First-principles data

the reaction Mo((CH3)3CN)2(N(CH3)2)2* → Mo((CH3)3CN)(N(CH3)2)2* + (CH3)3CN* on Mo(110) precovered with 2.3 (CH3)3CN per nm², 1.75 nm² cell by rev-vdW-DF2 (remark: this method missed its lab check on clean surfaces' barriers) → transition-state energy relative to the adsorbed reactant 0.97 eV